Within DFT-r2SCAN, an In atom (bonded to 6 O; 2.57 Å from the defect) at interstitial H (charge +1; as a hydroxyl; nearest metals In at 2.5 Å, In at 2.6 Å, In at 2.8 Å, In at 2.9 Å and In at 2.9 Å) in amorphous In-Ga-Zn-O (In:Ga:Zn = 10:1:1) (remark: not checked against measurements; a learned potential made the glass; the structure isn't a minimum in HSE06; includes a lasting rearrangement of the glass; without the cell's charged background, about 0.2 eV higher per unit of positive charge; with the core hole its sign may differ) is found to have an initial-state In 1s binding-energy shift (relative to its element's mean in the defect-free film) of 0.05 eV and an initial-state In 1s binding-energy shift (relative to the same atom without the defect) of 0.02 eV.